Relaxed structures from a DFT study of these cases:
- H2 adsorbed on amorphous SiO2 with 4.1 OH per nm², carrying the product of O-H* + Ru(acac)2(CO)2 → O-Ru(acac)(CO)2* + Hacac
- the reaction Ru(acac)(CO)2* + H2 → RuH(CO)2* + Hacac on amorphous SiO2 with 4.1 OH per nm², carrying the product of O-H* + Ru(acac)2(CO)2 → O-Ru(acac)(CO)2* + Hacac

They can include metastable forms and reference structures, such as a clean host or a free molecule. Learned potentials proposed many of the starting structures, and made any amorphous part.

A slab (C7H18O64RuSi29), relaxed in r2SCAN+rVV10 with the first 34 atoms held:
119
Lattice="12.0481 0 0 -0.1842 12.0409 0 0 0 30" pbc="T T F"
H 6.495 8.504 6
H 1.397 2.37 6.221
H 5.891 4.253 6.189
H 11.44 11.547 6.236
O 0.269 11.59 6.618
O 0.771 2.226 6.933
O 8.161 3.645 7.092
H 10.634 4.226 7.212
Si 6.606 3.958 7.436
Si 6.571 8.685 7.449
Si 0.771 0.764 7.654
O 7.192 10.182 7.744
H 2.94 4.14 7.884
Si 9.444 3.98 8.027
O 5.941 2.668 8.148
O 7.549 7.546 8.092
O 5.076 8.57 8.086
O 2.237 0.405 8.21
O 6.488 5.182 8.481
O 9.145 0.083 8.704
O 11.695 0.874 8.784
O 9.067 5.368 8.81
O 3.884 10.753 8.875
O 9.703 2.679 8.951
Si 7.654 6.183 8.968
Si 7.948 10.878 9
Si 3.326 0.06 9.346
Si 10.2 1.178 9.301
Si 4.285 9.267 9.312
O 8.806 9.659 9.647
O 2.968 8.441 9.835
O 6.863 11.426 10.101
O 5.329 9.28 10.562
O 2.308 11.819 10.685
Si 3.01 4.29 9.327
O 3.004 5.886 9.463
O 4.471 1.165 9.661
Si 5.364 2.516 9.67
O 4.378 3.746 9.988
O 1.799 3.576 10.139
O 7.323 6.414 10.539
Si 2.849 7.02 10.57
O 6.517 2.633 10.819
O 10.348 1.089 10.899
Si 9.199 9.474 11.216
O 1.402 6.791 11.272
O 11.721 3.271 11.546
O 10.691 9.978 11.501
O 4.13 7.031 11.579
Si 1.286 3.299 11.651
O 9.001 7.959 11.713
Si 7.11 11.492 11.707
O 9.037 3.188 11.756
Si 10.439 2.356 11.913
Si 4.963 8.4 11.911
O 7.961 0.868 12.024
Si 7.61 2.44 12.007
Si 7.66 7.081 11.967
Si 2.005 0.276 12.141
O 8.18 10.362 12.1
O 1.943 1.913 12.222
O 0.338 11.766 12.365
O 6.406 7.99 12.491
O 1.699 4.566 12.618
Si 1.184 6.116 12.733
O 5.871 11.336 12.741
Si 11.43 10.558 12.817
O 3.98 9.261 12.857
O 7.953 6.058 13.18
O 2.764 11.624 13.271
O 10.687 1.82 13.397
O 11.73 6.119 13.353
O 0.24 9.295 13.364
O 7.151 2.758 13.53
O 1.981 7.158 13.708
O 10.379 11.205 13.876
Si 3.371 10.279 13.958
Si 1.184 8.437 14.366
Si 5.95 11.302 14.393
Si 10.341 0.679 14.503
H 2.543 3.513 14.545
Si 8.262 6.474 14.734
H 8.028 10.522 14.665
O 8.746 0.877 14.791
O 9.743 7.158 14.776
Si 7.428 1.833 14.867
Si 11.23 6.561 14.856
O 2.293 9.486 14.887
O 7.121 10.287 14.895
O 4.563 10.702 14.947
O 6.219 0.758 14.969
H 7.068 8.368 15.129
O 7.148 7.432 15.37
O 0.186 7.721 15.433
H 3.875 3.014 15.608
C 2.871 3.429 15.582
O 8.357 5.126 15.649
O 11.247 0.871 15.774
O 11.16 5.263 15.838
H 11.894 4.627 15.924
H 9.271 4.954 15.93
H 7.605 3.699 16.041
H 2.886 4.44 15.997
O 7.435 2.745 16.184
C 1.898 2.591 16.345
O 0.709 3.055 16.445
H 3.341 1.084 16.681
C 2.324 1.38 16.899
Ru 11.245 2.028 17.416
C 1.605 0.528 17.733
H 1.491 10.455 17.812
H 3.091 11.222 17.895
O 0.415 0.678 18.197
C 9.775 1.149 18.17
C 2.055 11.298 18.216
O 8.883 0.598 18.621
C 11.35 3.162 18.898
H 1.992 11.242 19.303
O 11.406 3.867 19.8

A slab (C7H20O64RuSi29), relaxed in r2SCAN+rVV10 with the first 34 atoms held:
121
Lattice="12.0481 0 0 -0.1842 12.0409 0 0 0 30" pbc="T T F"
H 6.495 8.504 6
H 1.397 2.37 6.221
H 5.891 4.253 6.189
H 11.44 11.547 6.236
O 0.269 11.59 6.618
O 0.771 2.226 6.933
O 8.161 3.645 7.092
H 10.634 4.226 7.212
Si 6.606 3.958 7.436
Si 6.571 8.685 7.449
Si 0.771 0.764 7.654
O 7.192 10.182 7.744
H 2.94 4.14 7.884
Si 9.444 3.98 8.027
O 5.941 2.668 8.148
O 7.549 7.546 8.092
O 5.076 8.57 8.086
O 2.237 0.405 8.21
O 6.488 5.182 8.481
O 9.145 0.083 8.704
O 11.695 0.874 8.784
O 9.067 5.368 8.81
O 3.884 10.753 8.875
O 9.703 2.679 8.951
Si 7.654 6.183 8.968
Si 7.948 10.878 9
Si 3.326 0.06 9.346
Si 10.2 1.178 9.301
Si 4.285 9.267 9.312
O 8.806 9.659 9.647
O 2.968 8.441 9.835
O 6.863 11.426 10.101
O 5.329 9.28 10.562
O 2.308 11.819 10.685
Si 3.017 4.289 9.327
O 3.006 5.885 9.455
O 4.469 1.164 9.658
Si 5.366 2.512 9.669
O 4.387 3.747 9.99
O 1.809 3.572 10.138
O 7.32 6.418 10.535
Si 2.844 7.017 10.562
O 6.524 2.603 10.813
O 10.343 1.094 10.902
Si 9.198 9.474 11.218
O 1.389 6.788 11.251
O 11.723 3.276 11.526
O 10.674 10.004 11.533
Si 1.289 3.3 11.649
O 4.127 7.019 11.569
O 9.002 7.958 11.71
Si 7.106 11.487 11.703
O 9.029 3.182 11.753
Si 10.441 2.368 11.91
Si 4.958 8.39 11.903
Si 7.607 2.429 12.013
Si 7.659 7.081 11.963
Si 2.003 0.275 12.145
O 7.959 0.853 12.071
O 8.165 10.348 12.101
O 1.942 1.913 12.219
O 0.333 11.776 12.393
O 6.401 7.983 12.49
O 1.695 4.576 12.608
Si 1.165 6.125 12.718
O 5.852 11.307 12.71
O 3.96 9.243 12.839
Si 11.385 10.606 12.859
O 7.956 6.048 13.164
O 2.768 11.616 13.268
O 10.699 1.869 13.405
O 11.717 6.105 13.352
O 7.126 2.769 13.52
O 0.16 9.339 13.451
O 1.946 7.194 13.676
Si 3.369 10.263 13.945
O 10.309 11.292 13.879
Si 1.149 8.449 14.38
Si 5.967 11.257 14.355
Si 10.347 0.769 14.545
H 8.045 10.422 14.491
H 2.512 4.204 14.714
Si 8.261 6.433 14.725
O 9.738 7.124 14.79
O 7.159 10.257 14.838
O 6.259 0.704 14.934
O 8.798 1.093 14.948
Si 7.367 1.883 14.888
Si 11.227 6.525 14.867
O 2.286 9.483 14.881
O 4.587 10.655 14.921
H 7.066 8.32 15.12
O 7.144 7.387 15.37
O 0.187 7.684 15.448
O 8.331 5.063 15.601
O 11.374 0.858 15.744
C 2.666 4.252 15.795
O 11.149 5.232 15.844
H 9.224 4.891 15.941
H 3.737 4.295 15.979
H 11.853 4.566 15.975
H 7.407 3.714 16.098
O 7.082 2.795 16.172
H 2.193 5.165 16.162
C 2.043 3.047 16.425
H 3.916 2.092 16.58
O 0.764 3.114 16.582
C 2.858 1.975 16.772
H 3.007 10.797 17.195
C 2.455 0.748 17.319
H 4.289 12.028 17.263
Ru 11.66 1.649 17.547
O 1.264 0.414 17.619
C 3.305 11.751 17.63
C 10.198 2.807 17.66
O 9.354 3.55 17.863
C 10.6 0.301 18.309
O 9.763 11.514 18.74
H 3.342 11.615 18.714
H 0.233 2.591 18.888
H 0.038 1.847 19.229

A slab (C7H18O64RuSi29), relaxed in r2SCAN+rVV10 with the first 34 atoms held:
119
Lattice="12.0481 0 0 -0.1842 12.0409 0 0 0 30" pbc="T T F"
H 6.495 8.504 6
H 1.397 2.37 6.221
H 5.891 4.253 6.189
H 11.44 11.547 6.236
O 0.269 11.59 6.618
O 0.771 2.226 6.933
O 8.161 3.645 7.092
H 10.634 4.226 7.212
Si 6.606 3.958 7.436
Si 6.571 8.685 7.449
Si 0.771 0.764 7.654
O 7.192 10.182 7.744
H 2.94 4.14 7.884
Si 9.444 3.98 8.027
O 5.941 2.668 8.148
O 7.549 7.546 8.092
O 5.076 8.57 8.086
O 2.237 0.405 8.21
O 6.488 5.182 8.481
O 9.145 0.083 8.704
O 11.695 0.874 8.784
O 9.067 5.368 8.81
O 3.884 10.753 8.875
O 9.703 2.679 8.951
Si 7.654 6.183 8.968
Si 7.948 10.878 9
Si 3.326 0.06 9.346
Si 10.2 1.178 9.301
Si 4.285 9.267 9.312
O 8.806 9.659 9.647
O 2.968 8.441 9.835
O 6.863 11.426 10.101
O 5.329 9.28 10.562
O 2.308 11.819 10.685
Si 3.019 4.289 9.327
O 3.011 5.886 9.455
O 4.47 1.164 9.658
Si 5.367 2.511 9.669
O 4.389 3.746 9.99
O 1.81 3.576 10.14
O 7.32 6.418 10.535
Si 2.845 7.017 10.562
O 6.525 2.599 10.814
O 10.344 1.095 10.903
O 1.388 6.787 11.247
Si 9.198 9.47 11.216
O 11.723 3.278 11.529
O 10.677 10 11.521
O 4.126 7.021 11.572
Si 1.29 3.304 11.651
O 9.003 7.956 11.711
Si 7.107 11.485 11.703
O 9.028 3.181 11.754
Si 10.442 2.371 11.91
Si 4.959 8.392 11.905
Si 7.607 2.427 12.015
Si 7.659 7.078 11.965
Si 2.003 0.277 12.144
O 7.961 0.85 12.075
O 8.167 10.346 12.099
O 1.942 1.915 12.219
O 0.33 11.78 12.39
O 6.402 7.983 12.49
O 1.693 4.58 12.611
Si 1.161 6.13 12.716
O 5.853 11.303 12.709
O 3.963 9.246 12.842
Si 11.384 10.606 12.846
O 7.956 6.043 13.162
O 11.713 6.114 13.348
O 2.767 11.617 13.267
O 10.699 1.871 13.408
O 0.159 9.345 13.448
O 7.128 2.767 13.522
O 1.944 7.2 13.672
Si 3.368 10.265 13.947
O 10.291 11.29 13.851
Si 1.146 8.454 14.379
Si 5.968 11.251 14.355
Si 10.333 0.758 14.527
H 8.038 10.393 14.472
H 2.565 4.328 14.709
Si 8.26 6.422 14.727
O 9.735 7.114 14.796
O 7.155 10.245 14.835
O 6.27 0.697 14.93
Si 7.364 1.887 14.894
Si 11.229 6.526 14.869
O 2.283 9.488 14.88
O 4.583 10.661 14.924
O 8.807 1.112 14.966
H 7.064 8.309 15.127
O 7.139 7.373 15.368
O 0.183 7.692 15.444
O 8.324 5.046 15.592
O 11.397 0.765 15.713
C 2.73 4.337 15.789
O 11.169 5.233 15.842
H 3.803 4.393 15.964
H 11.896 4.601 16
H 9.195 4.884 15.987
H 7.388 3.709 16.116
O 7.05 2.794 16.173
H 2.245 5.225 16.199
H 4.01 2.121 16.407
C 2.135 3.099 16.379
O 0.862 3.144 16.597
C 2.963 2.016 16.659
H 4.607 0.105 17.344
C 2.584 0.846 17.325
H 3.152 10.903 17.281
Ru 11.736 1.648 17.43
C 10.266 2.767 17.547
O 1.395 0.568 17.705
C 3.432 11.872 17.697
O 9.414 3.505 17.769
C 10.747 0.364 18.337
H 3.442 11.765 18.783
O 9.959 11.61 18.893

A slab (C2H12O62RuSi29), relaxed in r2SCAN+rVV10 with the first 34 atoms held:
106
Lattice="12.0481 0 0 -0.1842 12.0409 0 0 0 30" pbc="T T F"
H 6.495 8.504 6
H 1.397 2.37 6.221
H 5.891 4.253 6.189
H 11.44 11.547 6.236
O 0.269 11.59 6.618
O 0.771 2.226 6.933
O 8.161 3.645 7.092
H 10.634 4.226 7.212
Si 6.606 3.958 7.436
Si 6.571 8.685 7.449
Si 0.771 0.764 7.654
O 7.192 10.182 7.744
H 2.94 4.14 7.884
Si 9.444 3.98 8.027
O 5.941 2.668 8.148
O 7.549 7.546 8.092
O 5.076 8.57 8.086
O 2.237 0.405 8.21
O 6.488 5.182 8.481
O 9.145 0.083 8.704
O 11.695 0.874 8.784
O 9.067 5.368 8.81
O 3.884 10.753 8.875
O 9.703 2.679 8.951
Si 7.654 6.183 8.968
Si 7.948 10.878 9
Si 3.326 0.06 9.346
Si 10.2 1.178 9.301
Si 4.285 9.267 9.312
O 8.806 9.659 9.647
O 2.968 8.441 9.835
O 6.863 11.426 10.101
O 5.329 9.28 10.562
O 2.308 11.819 10.685
Si 2.985 4.3 9.332
O 2.986 5.895 9.477
O 4.475 1.167 9.667
Si 5.353 2.532 9.665
O 4.353 3.748 9.981
O 1.774 3.602 10.159
O 7.318 6.423 10.534
Si 2.846 7.028 10.588
O 6.516 2.716 10.799
O 10.371 1.101 10.899
Si 9.2 9.483 11.218
O 1.415 6.804 11.32
O 10.696 9.979 11.494
O 11.732 3.266 11.618
O 4.131 7.044 11.592
Si 1.299 3.312 11.685
O 8.992 7.97 11.72
Si 7.124 11.516 11.705
O 9.066 3.198 11.806
O 7.974 0.91 11.874
Si 10.457 2.336 11.949
Si 4.966 8.412 11.918
Si 7.617 2.466 11.962
Si 7.653 7.087 11.961
Si 2.017 0.293 12.134
O 8.202 10.393 12.109
O 1.971 1.923 12.217
O 0.342 11.789 12.325
O 6.411 8.002 12.496
O 1.708 4.571 12.656
Si 1.195 6.114 12.777
Si 11.503 10.534 12.778
O 5.925 11.407 12.793
O 4.003 9.29 12.867
O 7.929 6.035 13.155
O 0.366 9.277 13.236
O 2.76 11.636 13.267
O 10.702 1.744 13.424
O 11.721 6.15 13.366
O 7.127 2.691 13.502
O 1.992 7.133 13.775
O 10.536 11.121 13.947
Si 3.376 10.305 13.964
Si 1.219 8.46 14.349
O 8.637 0.573 14.431
Si 5.955 11.306 14.447
Si 10.269 0.571 14.461
Si 7.509 1.701 14.747
Si 8.254 6.441 14.705
O 9.696 7.212 14.7
H 7.967 10.404 14.674
Si 11.204 6.673 14.829
O 2.308 9.506 14.893
O 7.06 10.214 14.939
O 4.547 10.743 14.962
O 6.244 0.755 15.082
H 6.989 8.262 15.178
O 7.115 7.325 15.395
O 0.129 7.854 15.395
O 8.47 5.077 15.588
O 10.767 0.907 15.932
H 8.042 3.551 15.888
H 9.394 5.022 15.901
O 11.208 5.405 15.867
O 8.047 2.565 16.011
H 11.581 5.545 16.743
Ru 9.962 1.93 17.42
C 10.099 3.565 18.176
H 11.19 1.51 18.275
O 10.263 4.622 18.615
C 8.912 1.592 18.866
O 8.262 1.322 19.774

A slab (C2H12O62RuSi29), relaxed in r2SCAN+rVV10 with the first 34 atoms held:
106
Lattice="12.0481 0 0 -0.1842 12.0409 0 0 0 30" pbc="T T F"
H 6.495 8.504 6
H 1.397 2.37 6.221
H 5.891 4.253 6.189
H 11.44 11.547 6.236
O 0.269 11.59 6.618
O 0.771 2.226 6.933
O 8.161 3.645 7.092
H 10.634 4.226 7.212
Si 6.606 3.958 7.436
Si 6.571 8.685 7.449
Si 0.771 0.764 7.654
O 7.192 10.182 7.744
H 2.94 4.14 7.884
Si 9.444 3.98 8.027
O 5.941 2.668 8.148
O 7.549 7.546 8.092
O 5.076 8.57 8.086
O 2.237 0.405 8.21
O 6.488 5.182 8.481
O 9.145 0.083 8.704
O 11.695 0.874 8.784
O 9.067 5.368 8.81
O 3.884 10.753 8.875
O 9.703 2.679 8.951
Si 7.654 6.183 8.968
Si 7.948 10.878 9
Si 3.326 0.06 9.346
Si 10.2 1.178 9.301
Si 4.285 9.267 9.312
O 8.806 9.659 9.647
O 2.968 8.441 9.835
O 6.863 11.426 10.101
O 5.329 9.28 10.562
O 2.308 11.819 10.685
Si 2.984 4.301 9.331
O 2.985 5.896 9.477
O 4.474 1.167 9.667
Si 5.351 2.533 9.664
O 4.352 3.749 9.98
O 1.774 3.601 10.158
O 7.322 6.418 10.537
Si 2.843 7.029 10.588
O 6.516 2.724 10.793
O 10.374 1.101 10.897
Si 9.197 9.485 11.221
O 1.411 6.803 11.319
O 10.689 9.983 11.512
O 11.733 3.269 11.615
O 4.126 7.047 11.595
Si 1.299 3.311 11.684
O 8.991 7.971 11.723
Si 7.123 11.52 11.706
O 9.069 3.203 11.797
O 7.976 0.916 11.859
Si 10.459 2.337 11.946
Si 7.621 2.471 11.949
Si 4.966 8.413 11.918
Si 7.653 7.085 11.963
Si 2.014 0.291 12.134
O 8.194 10.393 12.11
O 1.969 1.922 12.217
O 0.343 11.782 12.324
O 6.41 8 12.494
O 1.713 4.569 12.656
Si 1.199 6.113 12.777
Si 11.501 10.536 12.795
O 5.927 11.427 12.8
O 4.013 9.296 12.872
O 7.928 6.041 13.168
O 0.357 9.272 13.253
O 2.758 11.636 13.268
O 10.699 1.746 13.418
O 11.734 6.137 13.387
O 7.13 2.693 13.49
O 2.003 7.133 13.768
Si 3.378 10.308 13.967
O 10.556 11.133 13.974
O 8.638 0.559 14.405
Si 1.223 8.453 14.354
Si 10.275 0.586 14.481
Si 5.953 11.324 14.454
Si 7.527 1.694 14.721
Si 8.238 6.469 14.715
O 9.701 7.192 14.728
H 7.97 10.454 14.732
Si 11.206 6.654 14.851
O 2.313 9.502 14.893
O 7.057 10.232 14.95
O 4.544 10.762 14.965
O 6.255 0.775 15.092
H 7.009 8.332 15.16
O 7.113 7.391 15.374
O 0.151 7.824 15.406
O 8.395 5.113 15.629
H 8.05 3.587 15.814
O 10.73 0.971 15.939
O 8.12 2.597 15.945
O 11.135 5.414 15.92
H 9.269 5.093 16.059
H 11.908 5.187 16.44
Ru 9.86 2.17 17.326
H 8.995 1.303 18.269
C 9.227 3.513 18.418
C 11.222 1.888 18.5
O 8.845 4.366 19.088
O 0.016 1.708 19.257
